Calculated properties

Si: silicon with 1 Ge and 1 Sb added, and 3 Si removed, in charge state −1, structure 044b9d was studied in PBEsol, where its energy from the start equals -0.70 eV.